dissociation step *CH3C(C)CHC(C)CH3 → *CH3C(C)CH + *CH3CC on N/Ru(0001) with 3.9 N atoms per nm² already on the surface, slab area 1.02 × 10⁻¹⁴ cm² per cell / r2SCAN+rVV10//rev-vdW-DF2 (remark: the same calculation in rev-vdW-DF2 missed its lab check on clean surfaces' barriers; the layer rearranges into a higher form than its reference, and a lower one may exist; the search may have missed a lower arrangement of the layer) / energy barrier for the surface reaction from the adsorbed initial state: 1.55 eV / ETS − E(separately adsorbed products): 0.78 eV / TS energy shift, covered minus clean surface, gas-referenced: 1.14 eV